DFT results

We ran HSE06 (relaxed in HSE06) + transition-state theory with r2SCAN prefactors on interstitial H in amorphous InGaZnO4 of low density (4.75 g/cm³) (168-atom sample no. 4) (remark: a learned potential made the glass; the activation energy is too high, to judge by measurements) and found that its activation energy of the defect's diffusivity (charge +1, 100 to 400 °C) is 1.35 eV and its log10 of the diffusivity's Arrhenius prefactor in cm²/s (charge +1, 100 to 400 °C) is -1.5.